Simulation summary

crystal, symmetry, theory, result
tetragonal Mn₂Co₂NiIrAl₂, "P4̄m2, #115", r2SCAN, average interband ε₂ between 800 and 2500 nm 22
tetragonal La₄YMg₅, "P4/mmm, #123", r2SCAN, volume magnetization μ0M 0.001 T; DOS spin polarization at EF -3 %
monoclinic Na₂ZrMo₃O₁₂, "C2/c, #15", r2SCAN, calculated smallest direct gap 3.22 eV
rhombohedral Na₄LaCe₃S₈, "R3̄m, #166", r2SCAN, E_f -2.1 eV/atom